Computed values

1. SrCu7Zn5 (Imm2): r²SCAN average Bader volume per Sr atom 17.4 Å^3, average Bader volume per Cu atom 14.3 Å^3, average Bader volume per Zn atom 14.0 Å^3
2. BaAg2SiSe4 (I222): r2SCAN+rVV10 atomic volume 26 Å^3/atom
3. MnPd8Bi2 (Immm): r²SCAN average Mn Bader charge 0.96 e, average Pd Bader charge -0.27 e, average Bi Bader charge 0.61 e
4. AgBi2Se3F (P21/m): r²SCAN electron effective mass 0.24 m_e
5. DyNi12B6 (R-3m): r²SCAN resistivity × MFP, worst axis 14.8 ×10⁻¹⁶ Ω m²
6. SrIr2InSn (P4/nmm): r²SCAN heat of formation -0.5 eV per atom
7. UHBrCl (R3m): r2SCAN+rVV10 calculated min. direct gap 1.15 eV, calculated band gap in the presence of spin-orbit coupling 0.98 eV
8. Mg14HfAl (Amm2): r²SCAN average Mg Bader charge 0.55 e, average Hf Bader charge -4.28 e, average Al Bader charge -2.54 e
9. Y3PdSi3 (C2/m): r²SCAN C11 181 GPa, C12 72.0 GPa, C13 53.3 GPa, C22 181 GPa, C23 58.5 GPa, C33 183 GPa
10. Cu2PdGa (P4/mmm): r²SCAN N_3d(E_F) of Cu in states/(eV·Cu atom) 0.16, N_4d(E_F) of Pd in states/(eV·Pd atom) 0.35, N_4s(E_F) of Ga in states/(eV·Ga atom) 0.059, N_4p(E_F) of Ga in states/(eV·Ga atom) 0.63
11. SnS (P63mc): r2SCAN+rVV10 DOS at the Fermi level 0.024 per eV per atom
12. ZnTeO4 (P2/c): r²SCAN dE_g/dP 14.6 meV/GPa, calculated volumetric deformation potential of the energy gap -2.03 eV, calculated volume deformation potential of the minimum direct band gap -2.81 eV, bulk modulus under hydrostatic loading 139 GPa
13. DyTi2Ga4 (I4/mmm): r²SCAN total magnetic moment μ_tot excluding 4f electrons 0.00 μB per formula unit
14. Ba4MnRuO8 (Cmmm): HSE06 size of the largest magnetic moment inside any manganese atomic sphere 3.35 Bohr magnetons, size of the largest magnetic moment inside any ruthenium atomic sphere 1.58 Bohr magnetons, size of the largest magnetic moment inside any oxygen atomic sphere 0.10 Bohr magnetons
15. InAl2F9 (P321): r²SCAN shear modulus G 42.8 GPa, elastic modulus 83.9 GPa, Poisson's ratio ν -0.02, density 3.85 g cm⁻³, bulk modulus under hydrostatic loading 13.6 GPa, universal anisotropy factor A_U 5.9
16. SrPd2GaAl (P4/nmm): r²SCAN average Sr Bader charge 1.41 e, average Pd Bader charge -1.53 e, average Ga Bader charge 0.17 e, average Al Bader charge 1.49 e